According to PBE, the (11-20) face of ordered Mg0.5Cd0.5Se (#160) (8.6 Å film) has an ionization potential (IP) of 6.01 eV. At the PBEsol level, the (110) face of chalcopyrite CuGaS2 (7.5 Å film) shows an ionization potential (IP) of 5.39 eV. At the PBEsol level, the (010) face of As2 Ga1 In2 Sb1 (#8) (8.6 Å film) shows an ionization potential (IP) of 4.77 eV. At the PBEsol+U level, a (010) film of Cd2SnO4 (about 10 Å thick) shows an ionization potential (IP) of 5.97 eV. At the PBE level, a sheet of BiSb3S3Te3 (remark: doubtful) shows an ionization potential (IP) of 4.98 eV. According to LDA, the (111) face of cubic PbF2 (6.9 Å film) has an ionization potential (IP) of 7.00 eV. At the PBEsol level, the (001) surface of ramsdellite MnO2 (Pnma) (6.9 Å film) (remark: not the ground state) shows an ionization potential (IP) of 6.43 eV. At the LAK level, the (100) surface of Al5As2Sb3 (I-4m2) (4.2 Å film) shows an ionization potential (IP) of 5.24 eV. At the PBEsol level, the (110) face of Al1 Sb1 (#216) (4.4 Å film) shows an ionization potential (IP) of 5.16 eV. When it is measured, the ionisation energy is 5.22 eV (single crystal, (110) face, 2e+17 carriers per cm³, 300 K, p-type, photoemission threshold). At the HSE06@PBE level, the (010) surface of Al3PAsSb (Cm) (8.2 Å film) shows an ionization potential (IP) of 5.71 eV. At the PBE level, the (11-20) surface of InAlAsBi (R3m) (6.7 Å film) shows an ionization potential (IP) of 4.64 eV. At the HSE06@PBE level, the (010) face of O5 Ta2 (#59) (19.5 Å film) shows an ionization potential (IP) of 6.83 eV. According to r2SCAN+D3(BJ), a two-dimensional structure of ordered InSe0.5S0.5 (#8) (3 layers) (remark: doubtful) has an ionization potential (IP) of 5.73 eV. According to PBE+D3(BJ), a two-dimensional structure of Mo1 Se1 Te1 (#164) (4 layers) has an ionization potential (IP) of 4.13 eV. According to HSE06, a two-dimensional structure of P (under +0.8% of biaxial strain in its plane) has an ionization potential (IP) of 5.51 eV. At the LDA level, the (100) face of Ga1 O3 Sc1 (#12) (6.3 Å film) shows an ionization potential (IP) of 7.02 eV. According to PBE+D3(BJ), a two-dimensional structure of Sb2 Se1 Te2 (#160) (2 layers) (remark: doubtful) has an ionization potential (IP) of 5.24 eV. At the PBE level, the (110) face of InSb-I (9.4 Å film) shows an ionization potential (IP) of 4.57 eV. Experimentally, the (110) surface of InSb (F-43m) has an ionisation energy of 4.77 eV (single crystal, (110) face, 300 K, p-type, 5e14 cm-3, photoelectric emission). At the HSE06 level, the (010) face of Ge1 Mg1 P2 (#33) (16.3 Å film) shows an ionization potential (IP) of 5.89 eV. According to r2SCAN+D4, the (110) face of β-SiC (12.3 Å film, hydrogen-capped) has an ionization potential (IP) of 5.29 eV. At the PBE level, the (0001) face of β-Si3N4 (5.9 Å film) shows an ionization potential (IP) of 6.14 eV. According to r2SCAN+D4, a two-dimensional structure of In6 S2 Se1 Te3 (remark: doubtful) has an ionization potential (IP) of 5.87 eV. At the HSE06 level, a two-dimensional structure of B1 N1 (#187) (1 layer) shows an ionization potential (IP) of 6.59 eV. According to LDA, the (10-10) face of Br6 Cd1 Cs2 Mg1 (#164) (6.6 Å film) has an ionization potential (IP) of 6.01 eV.